rSCAN predicts that Cd2ZnS2Se (I4mm, #107) (remark: doubtful: it includes the strain energy of another functional's geometry) has an energy of formation of -0.62 eV/atom. DFT (PBEsol) predicts that zinc tin arsenide (ZnSnAs2) (Amm2, #38) has an energy of formation of -0.11 eV/atom. As measured, ZnSnAs2 (I-42d) has a formation enthalpy of -58.6 kJ/mol. MACE-MPA-0 (machine-learned potential) gives Al4N2PAs (Cm, #8) an energy of formation of -0.73 eV/atom. DFT (LDA) gives Ti2MoSe2Te4 (P3m1, #156) (remark: doubtful: it includes the strain energy of another functional's geometry) an energy of formation of -0.58 eV/atom. r2SCAN+SOC predicts that In4Ga3P6Sb (R3m, #160) (remark: doubtful: it includes the strain energy of another functional's geometry) has an energy of formation of -0.35 eV/atom. PET-MAD-S 1.6 (machine-learned potential) predicts that ZrTi5AlAs2 (Amm2, #38) has an energy of formation of -0.67 eV/atom. DFT (LDA) gives Au2CdTe2 (P21/m, #11) (remark: doubtful: it includes the strain energy of another functional's geometry) an energy of formation of 0.08 eV/atom. mBEEF gives Re3Pb (P4mm, #99) (remark: doubtful: it includes the strain energy of another functional's geometry) an energy of formation of 1.05 eV/atom. DFT (LDA) gives Ge2BiIn3Te8 (Pm) (remark: doubtful: it includes the strain energy of another functional's geometry) an energy of formation of -0.18 eV/atom. DFT (PBEsol) predicts that SrNiZnSi (R3m, #160) has an energy of formation of -0.40 eV/atom. SCAN+rVV10 gives Ba5Mg6 (P-6m2, #187) an energy of formation of -0.05 eV/atom. rev-vdW-DF2 predicts that Ti4SeTe7 (Pm) has an energy of formation of -0.65 eV/atom. SevenNet-l3i5 (machine-learned potential) predicts that CsRbK2Ca4Bi4 (I4mm, #107) has an energy of formation of -0.70 eV/atom. MACE-MPA-0 (machine-learned potential) gives SrBa4O5 (C2/m) an energy of formation of -2.63 eV/atom. OFR2 gives CdPbAsSb (I212121) (remark: doubtful: it includes the strain energy of another functional's geometry) an energy of formation of 0.03 eV/atom. DFT (PBEsol) predicts that Pt3Ag (Pmm2, #25) has an energy of formation of 0.05 eV/atom. MACE-MPA-0 (machine-learned potential) predicts that Sr4Au2O (P21/m, #11) has an energy of formation of -1.23 eV/atom. SOGGA11 predicts that Ba2SnBi2 (Cmc21) (remark: doubtful: it includes the strain energy of another functional's geometry) has an energy of formation of -0.81 eV/atom. PET-OMAD-S (machine-learned potential) predicts that CsTl2NbS4 (I-42m, #121) has an energy of formation of -0.83 eV/atom. DFT (r2SCAN) predicts that Sc6HfGeN (F-43m, #216) (remark: doubtful: it includes the strain energy of another functional's geometry) has an energy of formation of -0.57 eV/atom. DFT (PBEsol) gives KLaZr2O6 (C2/m) an energy of formation of -3.18 eV/atom. DFT (r2SCAN) gives HfGa12 (Fm-3m, #225) an energy of formation of 0.34 eV/atom. DFT (PBEsol) gives Rb4RuO4 (C2/m, #12) an energy of formation of -1.24 eV/atom. DFT (r2SCAN) predicts that NaGaSb (C2/m, #12) has an energy of formation of -0.37 eV/atom.